According to HISS + transition-state theory with r2SCAN prefactors, interstitial H in amorphous In-Ga-Zn oxide (In:Ga:Zn = 10:1:1) (177-atom sample no. 1) (remark: a learned potential made the glass; the activation energy is too high, to judge by measurements; the highest saddle's energy is only estimated) has a lg(D / cm² s⁻¹) at 100 °C for q = +1 of -24.6, a lg(D / cm² s⁻¹) at 200 °C for q = +1 of -19.7, a lg(D / cm² s⁻¹) at 300 °C for q = +1 of -16.4 and a lg(D / cm² s⁻¹) at 400 °C for q = +1 of -14.1.

According to HSE06 (relaxed in HSE06) + transition-state theory with r2SCAN prefactors, oxygen vacancy in amorphous In–Ga–Zn–O (In:Ga:Zn = 4:1:1) (independent structural model 4 with 174 atoms) (remark: a learned potential made the glass; not checked against measurements; corrected for the glass's own relaxation) has a lg(D / cm² s⁻¹) at 100 °C for q = +2 of -21.4, a lg(D / cm² s⁻¹) at 200 °C for q = +2 of -16.9, a lg(D / cm² s⁻¹) at 300 °C for q = +2 of -14.0 and a lg(D / cm² s⁻¹) at 400 °C for q = +2 of -11.9.

At the r2SCAN + transition-state theory level, oxygen vacancy in amorphous In–Ga–Zn–O (In:Ga:Zn = 3:1:1) (independent structural model 7 with 168 atoms) (remark: a learned potential made the glass; not checked against measurements; corrected for the glass's own relaxation) shows a log₁₀ D_eff (cm² s⁻¹) at 300 °C, accounting for trapping in charge state 0, with the Fermi level at the conduction-band minimum of -8.9.

At the HSE06 (relaxed in HSE06) + transition-state theory with r2SCAN prefactors level, H interstitial in amorphous Ga-Zn-O (Ga:Zn = 5:1) (averaged over samples) (remark: a learned potential made the glass; the activation energy is too high, to judge by measurements) shows a log₁₀ D_eff (cm² s⁻¹) at 100 °C, accounting for trapping in charge state -1, with the Fermi level at the conduction-band minimum of -19.6, a log₁₀ D_eff (cm² s⁻¹) at 200 °C, accounting for trapping in charge state -1, with the Fermi level at the conduction-band minimum of -15.7, a log₁₀ D_eff (cm² s⁻¹) at 300 °C, accounting for trapping in charge state -1, with the Fermi level at the conduction-band minimum of -13.2 and a log₁₀ D_eff (cm² s⁻¹) at 400 °C, accounting for trapping in charge state -1, with the Fermi level at the conduction-band minimum of -11.4.

According to r2SCAN + transition-state theory, H interstitial in amorphous In-Ga-O (In:Ga = 1:2) (independent structural model 4 with 180 atoms) (remark: a learned potential made the glass; the activation energy is too high, to judge by measurements) has a lg(D / cm² s⁻¹) at 100 °C for q = +1 of -21.4, a lg(D / cm² s⁻¹) at 200 °C for q = +1 of -17.3, a lg(D / cm² s⁻¹) at 300 °C for q = +1 of -14.6 and a lg(D / cm² s⁻¹) at 400 °C for q = +1 of -12.7.

According to HSE06 + transition-state theory with r2SCAN prefactors, H interstitial in amorphous In-Zn-O (In:Zn = 1:2) (independent structural model 6 with 156 atoms) (remark: a learned potential made the glass; the activation energy is too high, to judge by measurements) has a lg(D / cm² s⁻¹) at 100 °C for q = +1 of -17.5, a lg(D / cm² s⁻¹) at 200 °C for q = +1 of -13.9, a lg(D / cm² s⁻¹) at 300 °C for q = +1 of -11.6 and a lg(D / cm² s⁻¹) at 400 °C for q = +1 of -9.9.

At the HSE06 + transition-state theory with r2SCAN prefactors level, interstitial hydrogen in amorphous indium gallium zinc oxide (In:Ga:Zn = 4:2:3) (independent structural model 3 with 168 atoms) (remark: a learned potential made the glass; the activation energy is too high, to judge by measurements; corrected for the glass's own relaxation) shows a lg(D / cm² s⁻¹) at 100 °C for q = +1 of -18.6, a lg(D / cm² s⁻¹) at 200 °C for q = +1 of -14.8, a lg(D / cm² s⁻¹) at 300 °C for q = +1 of -12.4 and a lg(D / cm² s⁻¹) at 400 °C for q = +1 of -10.7.

According to HSE06 + transition-state theory with r2SCAN prefactors, V_O defect in amorphous In2O3 (independent structural model 1 with 180 atoms) (remark: a learned potential made the glass; not checked against measurements; corrected for the glass's own relaxation; a lower path may be missing) has a lg(D / cm² s⁻¹) at 100 °C for q = +2 of -13.1, a lg(D / cm² s⁻¹) at 200 °C for q = +2 of -10.7, a lg(D / cm² s⁻¹) at 300 °C for q = +2 of -9.1 and a lg(D / cm² s⁻¹) at 400 °C for q = +2 of -8.0.

At the HISS + transition-state theory with r2SCAN prefactors level, low-density a-InGaZnO4 containing one V_O, ρ = 4.75 g cm⁻³ (independent structural model 2 with 168 atoms) (remark: a learned potential made the glass; not checked against measurements) shows a log₁₀ D_eff (cm² s⁻¹) at 100 °C, accounting for trapping in charge state 0, with the Fermi level at the conduction-band minimum of -38.5, a log₁₀ D_eff (cm² s⁻¹) at 200 °C, accounting for trapping in charge state 0, with the Fermi level at the conduction-band minimum of -30.3, a log₁₀ D_eff (cm² s⁻¹) at 300 °C, accounting for trapping in charge state 0, with the Fermi level at the conduction-band minimum of -25.0 and a log₁₀ D_eff (cm² s⁻¹) at 400 °C, accounting for trapping in charge state 0, with the Fermi level at the conduction-band minimum of -21.2.

At the r2SCAN + transition-state theory level, interstitial hydrogen in amorphous indium gallium zinc oxide (In:Ga:Zn = 1:3:2) (independent structural model 4 with 168 atoms) (remark: a learned potential made the glass; the activation energy is too high, to judge by measurements) shows a lg(D / cm² s⁻¹) at 100 °C for q = +1 of -18.3, a lg(D / cm² s⁻¹) at 200 °C for q = +1 of -14.7, a lg(D / cm² s⁻¹) at 300 °C for q = +1 of -12.4 and a lg(D / cm² s⁻¹) at 400 °C for q = +1 of -10.8.

At the HSE06 (relaxed in HSE06) + transition-state theory with r2SCAN prefactors level, interstitial H in amorphous In-Ga oxide (In:Ga = 3:1) (180-atom sample no. 1) (remark: a learned potential made the glass; the activation energy is too high, to judge by measurements) shows a lg(D / cm² s⁻¹) at 100 °C for q = +1 of -17.9, a lg(D / cm² s⁻¹) at 200 °C for q = +1 of -14.4, a lg(D / cm² s⁻¹) at 300 °C for q = +1 of -12.1 and a lg(D / cm² s⁻¹) at 400 °C for q = +1 of -10.5.

At the HSE06 + transition-state theory with r2SCAN prefactors level, an O vacancy in amorphous In-Ga-Zn oxide (In:Ga:Zn = 3:2:1) (174-atom sample no. 4) (remark: a learned potential made the glass; not checked against measurements; corrected for the glass's own relaxation; a lower path may be missing) shows a lg(D / cm² s⁻¹) at 100 °C for q = +2 of -22.4, a lg(D / cm² s⁻¹) at 200 °C for q = +2 of -17.9, a lg(D / cm² s⁻¹) at 300 °C for q = +2 of -15.0 and a lg(D / cm² s⁻¹) at 400 °C for q = +2 of -12.9.

According to HISS + transition-state theory with r2SCAN prefactors, vacant O site in amorphous Ga–Zn oxide (Ga:Zn = 1:5) (independent structural model 5 with 150 atoms) (remark: a learned potential made the glass; not checked against measurements) has a log₁₀ D_eff (cm² s⁻¹) at 100 °C, accounting for trapping in charge state 0, with the Fermi level at the conduction-band minimum of -34.4, a log₁₀ D_eff (cm² s⁻¹) at 200 °C, accounting for trapping in charge state 0, with the Fermi level at the conduction-band minimum of -27.2, a log₁₀ D_eff (cm² s⁻¹) at 300 °C, accounting for trapping in charge state 0, with the Fermi level at the conduction-band minimum of -22.6 and a log₁₀ D_eff (cm² s⁻¹) at 400 °C, accounting for trapping in charge state 0, with the Fermi level at the conduction-band minimum of -19.3.

At the HSE06 (relaxed in HSE06) + transition-state theory with r2SCAN prefactors level, oxygen vacancy in amorphous In–Ga–Zn–O (In:Ga:Zn = 1:1:2) (independent structural model 3 with 162 atoms) (remark: a learned potential made the glass; not checked against measurements) shows a lg(D / cm² s⁻¹) at 100 °C for q = +2 of -20.5, a lg(D / cm² s⁻¹) at 200 °C for q = +2 of -16.1, a lg(D / cm² s⁻¹) at 300 °C for q = +2 of -13.3 and a lg(D / cm² s⁻¹) at 400 °C for q = +2 of -11.4.

According to HSE06 (relaxed in HSE06) + transition-state theory with r2SCAN prefactors, vacant O site in amorphous In–Ga oxide (In:Ga = 1:5) (independent structural model 2 with 180 atoms) (remark: a learned potential made the glass; not checked against measurements) has a log₁₀ D_eff (cm² s⁻¹) at 100 °C, accounting for trapping in charge state 0, with the Fermi level at the conduction-band minimum of -25.2, a log₁₀ D_eff (cm² s⁻¹) at 200 °C, accounting for trapping in charge state 0, with the Fermi level at the conduction-band minimum of -20.1, a log₁₀ D_eff (cm² s⁻¹) at 300 °C, accounting for trapping in charge state 0, with the Fermi level at the conduction-band minimum of -16.8 and a log₁₀ D_eff (cm² s⁻¹) at 400 °C, accounting for trapping in charge state 0, with the Fermi level at the conduction-band minimum of -14.5.

According to HSE06 (relaxed in HSE06) + transition-state theory with r2SCAN prefactors, vacant O site in amorphous Ga–Zn oxide (Ga:Zn = 1:2) (independent structural model 5 with 156 atoms) (remark: a learned potential made the glass; not checked against measurements) has a log₁₀ D_eff (cm² s⁻¹) at 100 °C, accounting for trapping in charge state 0, with the Fermi level at the conduction-band minimum of -26.5, a log₁₀ D_eff (cm² s⁻¹) at 200 °C, accounting for trapping in charge state 0, with the Fermi level at the conduction-band minimum of -20.7, a log₁₀ D_eff (cm² s⁻¹) at 300 °C, accounting for trapping in charge state 0, with the Fermi level at the conduction-band minimum of -17.0 and a log₁₀ D_eff (cm² s⁻¹) at 400 °C, accounting for trapping in charge state 0, with the Fermi level at the conduction-band minimum of -14.4.

According to HSE06 (relaxed in HSE06) + transition-state theory with r2SCAN prefactors, interstitial H in amorphous In-Ga-Zn oxide (In:Ga:Zn = 2:1:3) (162-atom sample no. 7) (remark: a learned potential made the glass; the activation energy is too high, to judge by measurements) has a lg(D / cm² s⁻¹) at 100 °C for q = +1 of -18.1, a lg(D / cm² s⁻¹) at 200 °C for q = +1 of -14.6, a lg(D / cm² s⁻¹) at 300 °C for q = +1 of -12.3 and a lg(D / cm² s⁻¹) at 400 °C for q = +1 of -10.7.

According to HSE06 + transition-state theory with r2SCAN prefactors, an O vacancy in amorphous In-Ga-Zn oxide (In:Ga:Zn = 2:3:1) (174-atom sample no. 8) (remark: a learned potential made the glass; not checked against measurements; corrected for the glass's own relaxation) has a log₁₀ D_eff (cm² s⁻¹) at 100 °C, accounting for trapping in charge state 0, with the Fermi level at the conduction-band minimum of -16.6, a log₁₀ D_eff (cm² s⁻¹) at 200 °C, accounting for trapping in charge state 0, with the Fermi level at the conduction-band minimum of -13.5, a log₁₀ D_eff (cm² s⁻¹) at 300 °C, accounting for trapping in charge state 0, with the Fermi level at the conduction-band minimum of -11.5 and a log₁₀ D_eff (cm² s⁻¹) at 400 °C, accounting for trapping in charge state 0, with the Fermi level at the conduction-band minimum of -10.2.

According to HISS + transition-state theory with r2SCAN prefactors, oxygen vacancy in amorphous In–Ga–Zn–O (In:Ga:Zn = 1:1:4) (independent structural model 4 with 156 atoms) (remark: a learned potential made the glass; not checked against measurements) has a log₁₀ D_eff (cm² s⁻¹) at 100 °C, accounting for trapping in charge state 0, with the Fermi level at the conduction-band minimum of -32.3, a log₁₀ D_eff (cm² s⁻¹) at 200 °C, accounting for trapping in charge state 0, with the Fermi level at the conduction-band minimum of -25.5, a log₁₀ D_eff (cm² s⁻¹) at 300 °C, accounting for trapping in charge state 0, with the Fermi level at the conduction-band minimum of -21.1 and a log₁₀ D_eff (cm² s⁻¹) at 400 °C, accounting for trapping in charge state 0, with the Fermi level at the conduction-band minimum of -18.0.

According to HISS + transition-state theory with r2SCAN prefactors, an O vacancy in amorphous In-Zn oxide (In:Zn = 5:1) (174-atom sample no. 5) (remark: a learned potential made the glass; not checked against measurements; corrected for the glass's own relaxation) has a lg(D / cm² s⁻¹) at 100 °C for q = +2 of -17.1, a lg(D / cm² s⁻¹) at 200 °C for q = +2 of -13.3, a lg(D / cm² s⁻¹) at 300 °C for q = +2 of -11.0 and a lg(D / cm² s⁻¹) at 400 °C for q = +2 of -9.5.

According to DD-PBE0 + transition-state theory with r2SCAN prefactors, oxygen vacancy in amorphous In–Ga–Zn–O (In:Ga:Zn = 1:4:1) (averaged over samples) (remark: a learned potential made the glass; not checked against measurements) has a lg(D / cm² s⁻¹) at 100 °C for q = +2 of -22.7, a lg(D / cm² s⁻¹) at 200 °C for q = +2 of -18.2, a lg(D / cm² s⁻¹) at 300 °C for q = +2 of -15.3 and a lg(D / cm² s⁻¹) at 400 °C for q = +2 of -13.3.

According to DD-PBE0 + transition-state theory with r2SCAN prefactors, interstitial H in amorphous In-Zn oxide (In:Zn = 1:1) (162-atom sample no. 2) (remark: a learned potential made the glass; the activation energy is too high, to judge by measurements) has a lg(D / cm² s⁻¹) at 100 °C for q = +1 of -17.2, a lg(D / cm² s⁻¹) at 200 °C for q = +1 of -14.0, a lg(D / cm² s⁻¹) at 300 °C for q = +1 of -11.9 and a lg(D / cm² s⁻¹) at 400 °C for q = +1 of -10.5.

At the DD-PBE0 + transition-state theory with r2SCAN prefactors level, interstitial hydrogen in amorphous indium gallium zinc oxide (In:Ga:Zn = 1:3:6) (independent structural model 6 with 154 atoms) (remark: a learned potential made the glass; the activation energy is too high, to judge by measurements) shows a log₁₀ D_eff (cm² s⁻¹) at 100 °C, accounting for trapping in charge state -1, with the Fermi level at the conduction-band minimum of -18.1, a log₁₀ D_eff (cm² s⁻¹) at 200 °C, accounting for trapping in charge state -1, with the Fermi level at the conduction-band minimum of -14.3, a log₁₀ D_eff (cm² s⁻¹) at 300 °C, accounting for trapping in charge state -1, with the Fermi level at the conduction-band minimum of -11.8 and a log₁₀ D_eff (cm² s⁻¹) at 400 °C, accounting for trapping in charge state -1, with the Fermi level at the conduction-band minimum of -10.1.

At the HSE06 (relaxed in HSE06) + transition-state theory with r2SCAN prefactors level, interstitial hydrogen in amorphous indium gallium zinc oxide (In:Ga:Zn = 1:2:1) (independent structural model 1 with 171 atoms) (remark: a learned potential made the glass; the activation energy is too high, to judge by measurements) shows a lg(D / cm² s⁻¹) at 100 °C for q = +1 of -19.2, a lg(D / cm² s⁻¹) at 200 °C for q = +1 of -15.3, a lg(D / cm² s⁻¹) at 300 °C for q = +1 of -12.7 and a lg(D / cm² s⁻¹) at 400 °C for q = +1 of -10.9.